## K₂MgH₃F (Immm, No. 71), at 6 GPa
PBEsol results
volume: 13.2 Å³/atom

## CdSnGeZnO₄ (Pm, No. 6)
optB88-vdW results
volume: 15.0 Å³/atom

## AlB2 (P6/mmm), +1.2% uniaxial strain along [11-20]
MACE-MPA-0 (machine-learned potential) results
volume: 8.4 Å³/atom

## ZnSnSSe (P2/m, No. 10)
PET-OMAD-S (machine-learned potential) results
volume: 20.8 Å³/atom